Simulation summary

1. amorphous oxide of Ga and Zn in the atomic ratio 1:1, O atom (bonded to 2 Ga and 1 Zn; 2.67 Å from the defect) at an O vacancy (charge +2; the missing O was bonded to 2 Ga and 1 Zn; nearest metals Zn at 1.5 Å, Ga at 2.1 Å, Ga at 2.9 Å, Zn at 3.1 Å and Ga at 3.3 Å): LAK on r²SCAN geometries (remark: such values missed their lab check; a learned potential made the glass; includes a lasting rearrangement of the glass) quadrupole coupling C_Q of ¹⁷O 4.54 MHz
2. amorphous In-Ga-Zn oxide (In:Ga:Zn = 1:4:1), O atom (bonded to 1 In, 1 Ga and 2 Zn; 3.07 Å from the defect) at interstitial H (charge -1; as H on metal; nearest metals In at 1.7 Å, Ga at 2.6 Å, In at 2.7 Å, Ga at 2.8 Å and Zn at 2.8 Å): r²SCAN (remark: such values missed their lab check; a learned potential made the glass; usually not the lowest form at this charge) quadrupole coupling C_Q of ¹⁷O 3.46 MHz, field-gradient asymmetry η 0.58